* a shorted capacitor of polar (Pca21) Hf0.5Zr0.5O2 (001) between O-ended IrO2(100) electrodes, 8 cation planes thick, ordered alloy, rutile IrO2 strained to fit the film, abrupt single-domain model, polarization counted from cubic fluorite, with 1/2 O removed for each outermost cation at its top interface, polarized away from the top interface, at the interface that the polarization points away from: r2SCAN+rVV10 (remark: not checked against measurements; the film reconstructed here) areal density of contacts from the film's Zr to the electrode's Ir 8.8 per nm², shortest length of contacts from the film's Zr to the electrode's Ir 2.81 Å, mean length of contacts from the film's Zr to the electrode's Ir 3.25 Å